First-principles data

We ran r²SCAN+rVV10 on tetragonal CoS (P4/nmm, No. 129) and found that its largest on-site spin moment (sphere-integrated) is 0.53 μB. When tetragonal YSr (P4/nmm, No. 129) is calculated with r2SCAN, the largest on-site spin moment (sphere-integrated) is 0.13 μB. When rhombohedral Os$_3$RuRb$_2$O$_{12}$ (R$\bar{3}$m, No. 166) is calculated with r2SCAN, the largest on-site spin moment (sphere-integrated) is 1.02 μB. When C14H12F2MnO6 (P21/c) is calculated with r²SCAN+rVV10, the largest on-site spin moment (sphere-integrated) is 4.19 μB, the splitting between spin-up and spin-down bands averaged over the top 1 eV of filled states is 0.005 eV and the average spin splitting in the lowest 1 eV of unoccupied states is 0.010 eV. When tetragonal Ir$_2$RhCo (I$\bar{4}$m2, No. 119) is calculated with r2SCAN, the largest on-site spin moment (sphere-integrated) is 2.06 μB. We ran r2SCAN on orthorhombic Ni$_2$CoSc$_6$ (Immm, No. 71) and found that its largest on-site spin moment (sphere-integrated) is 1.36 μB. When rhombohedral NiCo$_3$La$_2$ (R$\bar{3}$m, No. 166) is calculated with r2SCAN, the largest on-site spin moment (sphere-integrated) is 1.59 μB. We ran r2SCAN on CaFeAl4 (Pmma) and found that its largest on-site spin moment (sphere-integrated) is 1.57 μB. When Ti5GaSn2 (I4/mcm) is calculated with r2SCAN, the largest on-site spin moment (sphere-integrated) is 0.55 μB and the energy of the most stable non-altermagnetic spin configuration with respect to the most stable altermagnetic one is -8.5 meV per magnetic atom. We ran r2SCAN on EuCmV2O8 (I-4m2) and found that its largest on-site spin moment (sphere-integrated) is 6.40 μB. When monoclinic Mo$_3$LiO$_8$ (C2/m, No. 12) is calculated with r²SCAN+U, the largest on-site spin moment (sphere-integrated) is 1.68 μB. We ran r²SCAN+U on monoclinic FeLa$_2$CaO$_6$ (C2/m, No. 12) and found that its largest on-site spin moment (sphere-integrated) is 3.31 μB. When rhombohedral MgCuF$_6$ (R$\bar{3}$, No. 148) is calculated with r2SCAN, the largest on-site spin moment (sphere-integrated) is 0.60 μB. We ran r2SCAN on tetragonal Pd$_2$USi$_2$ (I4/mmm, No. 139) and found that its largest on-site spin moment (sphere-integrated) is 2.38 μB. Experimentally, Pd2USi2 (I4/mmm) has an ordered moment of 2 μB (ThCr2Si2 type, for U). We ran r2SCAN on hexagonal RuCo$_3$ (P$\bar{6}$m2, No. 187) and found that its largest on-site spin moment (sphere-integrated) is 1.94 μB. We ran r²SCAN+U on monoclinic FeZnGe$_2$O$_6$ (C2/c, No. 15) and found that its largest on-site spin moment (sphere-integrated) is 3.48 μB. We ran r2SCAN on hexagonal Al$_3$CoGd$_3$Si$_2$ (P$\bar{6}$2m, No. 189) and found that its largest on-site spin moment (sphere-integrated) is 7.08 μB. We ran r²SCAN+rVV10 on triclinic C$_{10}$H$_8$MnN$_6$O$_4$S$_2$ (P$\bar{1}$, No. 2) and found that its largest on-site spin moment (sphere-integrated) is 3.94 μB. When rhombohedral VZr$_3$Se$_6$ (R$\bar{3}$, No. 148) is calculated with r2SCAN, the largest on-site spin moment (sphere-integrated) is 2.25 μB. When MgMn3C (P4mm) is calculated with r2SCAN, the largest on-site spin moment (sphere-integrated) is 3.26 μB. We ran r²SCAN+U on triclinic Fe$_{12}$O$_{13}$ (P1, No. 1) and found that its largest on-site spin moment (sphere-integrated) is 3.92 μB. We ran r2SCAN on hexagonal NiCoGe (P6$_3$/mmc, No. 194) and found that its largest on-site spin moment (sphere-integrated) is 1.56 μB and its energy of the most stable non-altermagnetic spin configuration with respect to the most stable altermagnetic one is -205 meV per magnetic atom. We ran r2SCAN on orthorhombic AlRhCoY$_2$ (Imm2, No. 44) and found that its largest on-site spin moment (sphere-integrated) is 1.04 μB. When CaZrIrO6 (P-31c) is calculated with r2SCAN, the largest on-site spin moment (sphere-integrated) is 1.15 μB.